DFT results

formula & space group & case & experiment & functional & remark & result \\
\hline
V2Nb2SrO11 & Cm & Sr 3d core level, reference: strontium, in space group 225 & - & r²SCAN & - & binding energy from the valence band top 131.34 eV; binding energy shift -2.86 eV; initial state part of the shift -4.67 eV; screening part of the shift 1.81 eV \\
chalcopyrite-type NaPN2 & - & absolute temperature 600 K & - & r²SCAN & - & frequency below which heat is carried in 100 nm grains (50%) 160 cm-1; frequency below which heat is carried in 100 nm grains (90%) 506 cm-1 \\
RuCaBa3O6 & R-3c & - & - & r²SCAN & - & volume 16.2 Å³/atom \\
FeBa3SbO7 & I4mm & - & - & r2SCAN+U and HSE06 & signs depend on the cell's orientation & piezoelectric strain coefficient (d15) -7.0 pC/N; piezoelectric strain coefficient (d31) 1.8 pC/N; piezoelectric strain coefficient (d33) -11.0 pC/N \\
HgTe & P3221 & - & HgTe (F-43m): refractive index = 3.753 (at 589 nm), refractive index = 3.7 & r²SCAN & - & refractive indices for light polarised (across c) 3.627; refractive indices for light polarised (along c) 4.178 \\
Ga7S10 & R32 & - & - & r²SCAN & - & highest phonon frequency 418 cm-1; highest longitudinal phonon frequency at gamma 418 cm-1; mean phonon frequency 228 cm-1; Debye temperature of the mean phonon frequency 436 K; widest phonon gap 37 cm-1; zero point energy 42.3 meV/atom \\
Cu2F5 & C2/c & - & - & r²SCAN & - & energy above hull 6 meV/atom; cohesive energy 3.47 eV/atom; density 4.76 g/cm³ \\
Pt2HfMgSb2 & I-42d & electrons as charge carriers & - & r2SCAN+SOC & The undoped crystal's own electrons and holes change the coefficient by 10 μV/K or more up to 10¹⁸ per cm³ at 300 K, up to 10¹⁹ at 600 K and up to 10²⁰ at 900 K, and the second set's often at heavier doping and lower temperature too. Those values, of which some even have their sign reversed, hang on the gap, and on giving electrons and holes the same relaxation time. HSE06 gives these bands a gap of 0.07 eV & highest power factor over relaxation time (with a coefficient of at least 100 microvolt per K, 300 K) 1.0 ×10¹⁰ W/(m K² s); highest power factor over relaxation time (with a coefficient of at least 100 microvolt per K, 600 K) 4.2 ×10¹⁰ W/(m K² s) \\